Task: estimate the BEEF-vdW result for H<sub>2</sub>CdO<sub>2</sub> (Cm) (+1% isotropic strain within the (001) plane).
Answer: energy relative to the unstrained cell 0.176 meV/atom and mean in-plane stress, positive in tension 0.511 GPa